product complex of the gas-phase ligand exchange Mo((CH3)3CN)2(N(CH3)2)2 + AlH(CH3)2 → MoH((CH3)3CN)2(N(CH3)2) + Al(N(CH3)2)(CH3)2, singlet by ωB97X-D3(BJ) => entropy at 298 K and 1 bar relative to the separated reactants -244.5 J/(mol K), N-Al distance (additional bond between the two reactants) 1.94 Å, N-Al Mayer bond order (additional bond between the two reactants) 0.56, total Hirshfeld charge on the first reactant's atoms 0.15 e
product complex of the gas-phase silylation Mo(CH2CHCH2)Cp(CO)2 + Si2Cl6 → Mo(SiCl3)Cp(CO)2 + SiCl3CH2CHCH2, singlet by ωB97X-D3(BJ) => entropy at 298 K and 1 bar relative to the separated reactants -193.1 J/(mol K), C-Si distance (additional bond between the two reactants) 2.59 Å, C-Si Mayer bond order (additional bond between the two reactants) 0.12, total Hirshfeld charge on the first reactant's atoms 0.16 e
reactant complex (RC) for the ligand-exchange reaction Al(C$_2$H$_5$)F$_2$ + Zn(C$_2$H$_5$)$_2$ → Al(C$_2$H$_5$)$_2$F + Zn(C$_2$H$_5$)F in the gas phase, singlet by ωB97X-D3(BJ) => entropy at 298 K and 1 bar relative to the separated reactants -175.8 J/(mol K), total Hirshfeld charge on the first reactant's atoms -0.25 e
reactant complex of the gas-phase protolysis Sc(MeCp)3 + HCOOH → Sc(HCOO)(MeCp)2 + MeCpH, singlet; MeCpH: 1-methylcyclopentadiene by ωB97X-D3(BJ) => entropy at 298 K and 1 bar relative to the separated reactants -170.6 J/(mol K), total Hirshfeld charge on the first reactant's atoms -0.14 e
the reactant complex of the gas-phase ligand exchange Sn(CH3)Cl + Al(CH3)3 → Sn(CH3)2 + Al(CH3)2Cl, singlet by ωB97X-D3(BJ) => entropy at 298 K and 1 bar relative to the separated reactants -160.6 J/(mol K), Sn-Al distance (additional bond between the two reactants) 2.71 Å, Sn-Al Mayer bond order (additional bond between the two reactants) 0.45, total Hirshfeld charge on the first reactant's atoms 0.04 e
reactant complex of the gas-phase protolysis Pt(MeCp)(CH3)F2 + HF → Pt(MeCp)F3 + CH4, singlet by ωB97X-D3(BJ) => entropy at 298 K and 1 bar relative to the separated reactants -132.4 J/(mol K), F-H distance (additional bond between the two reactants) 1.47 Å, F-H Mayer bond order (additional bond between the two reactants) 0.17, total Hirshfeld charge on the first reactant's atoms 0.16 e
the reactant complex of the gas-phase silylation CoCl2 + SiH2Cl2 → Co(SiHCl2)Cl + HCl, quartet by ωB97X-D3(BJ) => entropy at 298 K and 1 bar relative to the separated reactants -133.3 J/(mol K), Co-Cl distance (additional bond between the two reactants) 2.45 Å, Co-Cl Mayer bond order (additional bond between the two reactants) 0.38, total Hirshfeld charge on the first reactant's atoms -0.16 e, net spin population on the first reactant's atoms 2.94
exit-channel complex of the protolysis RuH(O)F$_3$(g) + H$_2$(g) → RuH$_2$(O)F$_2$(g) + HF(g), singlet by ωB97X-D3(BJ) (remark: a species has a lower, rearranged form) => entropy at 298 K and 1 bar relative to the separated reactants -86.4 J/(mol K)
product complex for the gas-phase ligand-exchange reaction YCl$_3$ + SiH$_2$I$_2$ → YCl$_2$I + SiH$_2$ClI, singlet by ωB97X-D3(BJ) => entropy at 298 K and 1 bar relative to the separated reactants -164.1 J/(mol K), Y-I distance (additional bond between the two reactants) 3.12 Å, Y-I Mayer bond order (additional bond between the two reactants) 0.32, total Hirshfeld charge on the first reactant's atoms -0.14 e
pre-reaction complex of the gas-phase oxidative addition Ir(Me-amd)(CO) + SiH$_2$Cl$_2$ → IrH(Me-amd)(SiHCl$_2$)(CO), singlet; Me-amd: N,N'-dimethylacetamidinate by ωB97X-D3(BJ) => entropy at 298 K and 1 bar relative to the separated reactants -182.2 J/(mol K), total Hirshfeld charge on the first reactant's atoms 0.10 e
Mo(CH$_2$CHCHCH$_2$)$_2$···HCl precursor complex on the gas-phase oxidative-addition pathway to MoH(CH$_2$CHCHCH$_2$)$_2$Cl, triplet by ωB97X-D3(BJ) => entropy at 298 K and 1 bar relative to the separated reactants -109.8 J/(mol K), total Hirshfeld charge on the first reactant's atoms 0.03 e, net spin population on the first reactant's atoms 1.98
the reactant complex of the gas-phase protolysis W(NH2)3Cl2 + NH3 → W(NH2)4Cl + HCl, doublet by ωB97X-D3(BJ) => entropy at 298 K and 1 bar relative to the separated reactants -151.6 J/(mol K), total Hirshfeld charge on the first reactant's atoms -0.22 e, net spin population on the first reactant's atoms 1.00
product complex for the gas-phase ligand-exchange reaction VOCl$_3$ + AlH(CH$_3$)$_2$ → VH(O)Cl$_2$ + Al(CH$_3$)$_2$Cl, singlet by ωB97X-D3(BJ) => entropy at 298 K and 1 bar relative to the separated reactants -171.3 J/(mol K), O-Al distance (additional bond between the two reactants) 1.90 Å, O-Al Mayer bond order (additional bond between the two reactants) 0.57, total Hirshfeld charge on the first reactant's atoms -0.14 e
the reactant complex of the gas-phase abstraction NbH3Cp2 + NH2 → NbH2Cp2 + NH3, doublet by ωB97X-D3(BJ) => entropy at 298 K and 1 bar relative to the separated reactants -103.1 J/(mol K), total Hirshfeld charge on the first reactant's atoms 0.03 e, net spin population on the first reactant's atoms 0.01
reactant complex of the gas-phase oxidative addition TaHCp2 + HF → TaH2Cp2F, triplet by ωB97X-D3(BJ) => entropy at 298 K and 1 bar relative to the separated reactants -116.1 J/(mol K), total Hirshfeld charge on the first reactant's atoms 0.14 e, net spin population on the first reactant's atoms 1.97
reactant complex of the gas-phase ligand exchange SiF4 + Si(CH3)3(N(CH3)2) → SiF3N(CH3)2 + SiF(CH3)3, singlet by ωB97X-D3(BJ) => entropy at 298 K and 1 bar relative to the separated reactants -194.8 J/(mol K), total Hirshfeld charge on the first reactant's atoms -0.28 e